Mn7Pd9 (space group I4/mmm, tetragonal)
functional: HISS
calculated electronic band gap: 0.0 eV